According to PBEsol, a sheet of WMoS4 (+0.75% uniaxial strain in its plane, at right angles to a shortest lattice vector) has an average electron effective mass of 0.40 m_e.

As measured, unstrained PbSe (NaCl type, Fm-3m) has a zone-centre TO phonon of 44 cm⁻¹ (77 K). According to PBEsol, rock-salt PbSe (space group Fm-3m) (-1% biaxial strain in the (001) plane) (remark: without LO-TO splitting) has a maximum zone-center phonon frequency (no LO-TO splitting) of 76 cm^-1.

At the PET-OMat-S (machine-learned potential) level, tetragonal Ag2Cu4Ni (space group I4mm) shows a heat of formation of 0.06 eV per atom.

According to SevenNet-0 (machine-learned potential), monoclinic Co2Fe2Ni (space group C2/m) (at 10 GPa) has a mean atomic volume of 10.2 Å^3/atom.